Within HSE06+D3(BJ), a sheet of YBr3 [R-3] (1 layer) is found to have a CBM depth below vacuum of 3.04 eV.

Within PBEsol, trigonal TlCdInBr6 (11-20) [P312, #149] (3.5 Å thick film) is found to have a CBM depth below vacuum of 3.61 eV.

Within HISS+SOC, a (110) film of Ba2CaTeO6 (about 12 Å thick) is found to have a CBM depth below vacuum of 2.45 eV.

tetragonal Sr5SSe4 (100) [I4/mmm, #139] (6.5 Å thick film) was studied in rMS-RPBEl, where its CBM depth below vacuum equals 1.96 eV.

Within HSE12s, monoclinic MgZn2Te3 (010) [Cc, #9] (19.8 Å thick film) is found to have a CBM depth below vacuum of 3.15 eV.

A sheet of YFBr2 [P63/mmc] (3 layers) was studied in rSCAN, where its CBM depth below vacuum equals 3.48 eV.

The (11-20) surface of CdInSbS [R3m] (6.6 Å film) was studied in r2SCAN, where its CBM depth below vacuum equals 3.89 eV.

Within HISS, orthorhombic K3NbO2S2 (110) [Fmm2, #42] (17.2 Å thick film) is found to have a CBM depth below vacuum of 2.11 eV.

Within PBEsol, orthorhombic RbKC2 (010) [Pnma, #62] (14.3 Å thick film) is found to have a CBM depth below vacuum of 0.77 eV.

M-type GdTaO4 (110) [C2/c, #15] (9.6 Å thick film) was studied in r2SCAN, where its CBM depth below vacuum equals 1.27 eV.

Within PBEsol, monoclinic RbBr2Cl (010) [Cm, #8] (7.7 Å thick film) is found to have a CBM depth below vacuum of 3.91 eV.

trigonal Pb5SnS4Se2 (10-10) [P-3m1, #164] (10.9 Å thick film) was studied in r2SCAN, where its CBM depth below vacuum equals 3.90 eV.

Ni-site Pt in a sheet of NiS2 (1 out of 8) was studied in TASK, where its CBM depth below vacuum equals 4.28 eV.

Within r2SCAN, monoclinic Cs2TeO2F4 (010) [C2/m, #12] (12.5 Å thick film) is found to have a CBM depth below vacuum of 2.56 eV.

A 2D sheet of monoclinic HfZrTiS6 [Cm, #8] (1-layer-thick film) was studied in optB88-vdW, where its CBM depth below vacuum equals 5.86 eV.

double perovskite Ca2MgWO6 (010) (8.3 Å thick film) was studied in GAM, where its CBM depth below vacuum equals 3.23 eV.

orthorhombic Cd2Zn3S2Se3 (100) [Imm2, #44] (6.0 Å thick film) was studied in r2SCAN, where its CBM depth below vacuum equals 3.78 eV.

Within PBEsol+U, rhombohedral MnHfF6 (10-10) [R-3, #148] (8.3 Å thick film) is found to have a CBM depth below vacuum of 2.92 eV.

Within TASK, orthorhombic Sn3GeO8 (010) [Immm, #71] (9.9 Å thick film) is found to have a CBM depth below vacuum of 5.82 eV.

As measured, AgCl (Fm-3m) has an electron affinity of 3 eV. tetragonal AgCl (100) [P42/mnm, #136] (14.1 Å thick film) was studied in PBEsol+D3(BJ), where its CBM depth below vacuum equals 4.97 eV.

Within mBEEF, trigonal SrCa2N2 (11-20) [P-3m1, #164] (5.9 Å thick film) is found to have a CBM depth below vacuum of 2.38 eV.

Se-site S (3-fold site) in a sheet of SbSe2 (1 out of 48) was studied in PBEsol, where its CBM depth below vacuum equals 4.07 eV.

Within PBEsol, tetragonal PoGa2Se4 (100) [I4/m, #87] (11.3 Å thick film) is found to have a CBM depth below vacuum of 4.61 eV.

Within HSE06, orthorhombic InSbSe3 (100) [Pnma, #62] (10.1 Å thick film) is found to have a CBM depth below vacuum of 4.67 eV.

rhombohedral In3Ga2PSb4 (11-20) [R3m, #160] (8.8 Å thick film) was studied in mBEEF, where its CBM depth below vacuum equals 4.08 eV.

Within HSE06, triclinic BaCu2Sb2Se6 (010) [P-1, #2] (20.4 Å thick film) is found to have a CBM depth below vacuum of 4.56 eV.

The (001) surface of LiLuF4 [I41/a] (10.5 Å film) was studied in r²SCAN+SOC, where its CBM depth below vacuum equals 1.60 eV.

Within PBEsol, the (010) surface of MgBe2S3 [Cc] (5.5 Å film) is found to have a CBM depth below vacuum of 3.09 eV.

trigonal Sr2TeBr2 (11-20) [P-3m1, #164] (4.7 Å thick film) was studied in HSE12, where its CBM depth below vacuum equals 2.05 eV.

The (010) surface of LaBrI2 [P21/m] (11.4 Å film) was studied in HSE06, where its CBM depth below vacuum equals 3.09 eV.

Within HSE06, a 2D sheet of GeRhTe3 is found to have a CBM depth below vacuum of 4.14 eV.

The (10-10) surface of Rb2NaP [P63/mmc] (9.1 Å film) was studied in BLYP, where its CBM depth below vacuum equals 1.05 eV.